Within r²SCAN+rVV10, Hf₂Si(101) on ZnP₂(001) (remark: this method failed a lab check: work of separation) is found to have an ideal work of separation (W_sep) of 2.22 J/m^2. Within r²SCAN+rVV10, Ir(001) on a rock salt-structured CaO(001) substrate (remark: this method failed a lab check: a work of adhesion's change between two substrates) is found to have a separation work of 1.25 J/m^2, an adhesion energy Wad (capped at twice the metal's surface energy) of 1.25 J/m^2 and a Young–Dupré contact angle of 130 deg. LuMg(110) on hexagonal GaN(112̄0) was studied in r²SCAN+rVV10 (remark: this method failed a lab check: work of separation), where its ideal work of separation (W_sep) equals 2.56 J/m^2. Ac(100) on Ir₂P(100) was studied in r²SCAN+rVV10, where its ideal work of separation (W_sep) equals 4.18 J/m^2, its shortest film–substrate distance equals 2.91 angstrom and its contact potential difference (CPD) equals -2.41 eV.